Calculated properties

Within PW91, B2 W0.5Mo0.5 (remark: doubtful) is found to have an average vF of 5.802 10⁵ m/s.
LuTl3 in #221 (constrained to the LaTl3 lattice) was studied in WC, where its average vF equals 6.635 10⁵ m/s.
Within PBEsol, InTlNSb in #156 (remark: doubtful) is found to have an average vF of 5.969 10⁵ m/s.
ordered Cs0.25K0.75 in #225 was studied in LDA (remark: doubtful), where its average vF equals 5.223 10⁵ m/s.
Within PBEsol, L12 AuCu3 in Pm-3m (on the lattice of PdCu3) (remark: doubtful) is found to have an average vF of 8.328 10⁵ m/s.
hcp cadmium metal ((0001)-plane biaxial strain: +2%) was studied in AM05 (remark: doubtful), where its average vF equals 11.83 10⁵ m/s.
L12 PdCu3 in Pm-3m was studied in r2SCAN+rVV10 (remark: doubtful), where its average vF equals 7.343 10⁵ m/s.
Within PBE, NiFe in #166 (remark: doubtful) is found to have an average vF of 3.444 10⁵ m/s.
Ag2PdAl in #156 (at a pressure of 2.5 GPa) was studied in LDA (remark: doubtful), where its average vF equals 8.657 10⁵ m/s.
Within TPSS, AlVGe2 in #160 (at a pressure of 10 GPa) is found to have an average vF of 2.463 10⁵ m/s.
Within PBE, AuSbSe2 in #12 (remark: doubtful) is found to have an average vF of 8.654 10⁵ m/s.
Within PBE, Pt2CuIn in #123 ([100] axis strained by +2%, remaining dimensions unchanged) (remark: doubtful) is found to have an average vF of 5.620 10⁵ m/s.